Calculated properties

With r2SCAN meta-GGA, we obtain for NaRh2P2 (space group I4/mmm) a density of 5.45 g/cm³, an energy above competing phases of 26 meV/atom, a cohesive energy of 4.50 eV/atom and a states at Fermi level of 0.28 per eV per atom.

Calculations on Rh2NbIn (space group Fm-3m) with r2SCAN meta-GGA yield a density of 10.56 g/cm³, an energy above competing phases of 80 meV/atom, a cohesive energy of 5.37 eV/atom and a states at Fermi level of 0.92 per eV per atom.

Calculations on CsCd4SnAs2 (space group P4/mmm) with r2SCAN meta-GGA yield a density of 6.12 g/cm³, an energy above competing phases of 31 meV/atom, a cohesive energy of 2.01 eV/atom and a states at Fermi level of 0.14 per eV per atom.

With BEEF-vdW, we obtain for YRhP (space group Pnma) a density of 7.10 g/cm³ and a states at Fermi level of 0.64 per eV per atom.

With r2SCAN meta-GGA, we obtain for PrPd4Ag5 (space group P4/mmm) a density of 10.49 g/cm³, an energy above competing phases of 17 meV/atom and a states at Fermi level of 0.26 per eV per atom.

Calculations on Cs2AgSbI6 (space group Fm-3m) with r²SCAN+rVV10 yield a density of 4.95 g/cm³, an energy above competing phases of 14 meV/atom and a cohesive energy of 2.57 eV/atom.

With r²SCAN+rVV10, we obtain for ThZrN2I2 (space group Pmmn) a density of 6.60 g/cm³, an energy above competing phases of 25 meV/atom and a cohesive energy of 5.94 eV/atom.

Calculations on Li4TiGeO6 (space group C2/c) with r2SCAN meta-GGA yield a density of 3.92 g/cm³, an energy above competing phases of 23 meV/atom and a cohesive energy of 5.14 eV/atom.

Calculations on GaSeBr (space group P3m1) with r²SCAN+rVV10 yield a density of 4.64 g/cm³, an energy above competing phases of 13 meV/atom and a cohesive energy of 3.22 eV/atom. Measurements on GaSeBr (phase not stated) find a density of 3.96 g/cm³.

Calculations on HgCd3Se4 (space group C2/m) with r2SCAN meta-GGA yield a density of 6.40 g/cm³, an energy above competing phases of 114 meV/atom and a cohesive energy of 2.25 eV/atom.

With r²SCAN+rVV10, we obtain for CaAl2Te4 (space group R-3m) a density of 4.37 g/cm³ and a cohesive energy of 3.67 eV/atom.

Calculations on K5Pd2As2 (space group Cmcm) with r²SCAN+rVV10 yield a density of 3.55 g/cm³, a cohesive energy of 2.59 eV/atom and a states at Fermi level of 0.326 per eV per atom.

With r2SCAN meta-GGA, we obtain for SrAu2 (space group Imma) a density of 10.78 g/cm³, an energy above competing phases of -57 meV/atom, a cohesive energy of 3.67 eV/atom and a states at Fermi level of 0.28 per eV per atom.

With r²SCAN+rVV10, we obtain for Hg3Ga2S2Br4 (space group C2/m) a density of 6.07 g/cm³, an energy above competing phases of -4 meV/atom and a cohesive energy of 2.51 eV/atom.

With r2SCAN meta-GGA, we obtain for DyPdSb (space group P63mc) a density of 9.65 g/cm³, an energy above competing phases of 63 meV/atom and a states at Fermi level of 0.07 per eV per atom.

With r²SCAN+rVV10, we obtain for SrTlSb (space group Pnma) a density of 6.82 g/cm³, an energy above competing phases of 29 meV/atom, a cohesive energy of 3.11 eV/atom and a states at Fermi level of 0.12 per eV per atom.

Calculations on USb2O6 (space group C2/m) with r²SCAN+rVV10 yield a density of 7.26 g/cm³, an energy above competing phases of 7 meV/atom and a cohesive energy of 5.47 eV/atom.

With r2SCAN meta-GGA, we obtain for Y2ZnGe2 (space group P4/mbm) a density of 6.09 g/cm³, an energy above competing phases of 66 meV/atom, a cohesive energy of 4.29 eV/atom and a states at Fermi level of 0.28 per eV per atom.

Calculations on Mg3ZnO4 (space group P4/mmm) with r2SCAN meta-GGA yield a density of 4.46 g/cm³ and a cohesive energy of 4.86 eV/atom.

Calculations on MnP (space group P63/mmc) with r2SCAN meta-GGA yield a density of 5.06 g/cm³, a cohesive energy of 3.86 eV/atom and a states at Fermi level of 0.524 per eV per atom. As measured, MnP (Pnma) has a density of 5.71 g/cm³.

With r2SCAN meta-GGA, we obtain for ZnSc2O4 (space group R3m) a density of 4.24 g/cm³.

With r²SCAN+D4, we obtain for AgAuTe (space group Cmcm) a density of 9.21 g/cm³ and an energy above competing phases of 52 meV/atom.

With DFT (PBEsol), we obtain for KVWO6 (space group Cc) a density of 4.67 g/cm³.

With r2SCAN meta-GGA, we obtain for LiNiZnSi (space group F-43m) a density of 5.70 g/cm³, an energy above competing phases of 57 meV/atom, a cohesive energy of 3.41 eV/atom and a states at Fermi level of 0.25 per eV per atom.

With r²SCAN+rVV10, we obtain for defect stannite CdIn2Te4 a density of 5.76 g/cm³ and a cohesive energy of 2.85 eV/atom. Experimentally, CdIn2Te4 (defect chalcopyrite, I-4) has a density of 5.9 g/cm³.

With r²SCAN+rVV10, we obtain for CuCl (space group I-4) a density of 4.19 g/cm³, an energy above competing phases of 96 meV/atom and a cohesive energy of 3.26 eV/atom. When CuCl (F-43m) is measured, the cohesive energy is 142.7 kcal/mol, or 3.094 eV per atom. When CuCl (zincblende, F-43m) is measured, the density is 4.136 g/cm³.

Calculations on Si10N13 (space group P-6) with r²SCAN+rVV10 yield a density of 3.30 g/cm³, an energy above competing phases of 96 meV/atom and a cohesive energy of 6.04 eV/atom.

With r2SCAN meta-GGA, we obtain for LiFe3PdP12 (space group R-3) a density of 4.52 g/cm³, an energy above competing phases of 24 meV/atom, a cohesive energy of 3.96 eV/atom and a states at Fermi level of 0.27 per eV per atom.

Calculations on Lu4Nb3VO16 (space group C2) with r²SCAN+rVV10 yield a density of 7.64 g/cm³ and a cohesive energy of 7.14 eV/atom.

Calculations on Ni5SiB2 (space group I4/mcm) with r2SCAN meta-GGA yield a density of 7.65 g/cm³, an energy above competing phases of 31 meV/atom, a cohesive energy of 5.40 eV/atom and a states at Fermi level of 0.45 per eV per atom.

With r2SCAN meta-GGA, we obtain for Ti3ZnB4 (space group P-6m2) a density of 4.91 g/cm³, an energy above competing phases of 66 meV/atom, a cohesive energy of 5.88 eV/atom and a states at Fermi level of 0.29 per eV per atom.

Calculations on CaSeO2 (space group P-1) with optB86b-vdW yield a density of 3.93 g/cm³.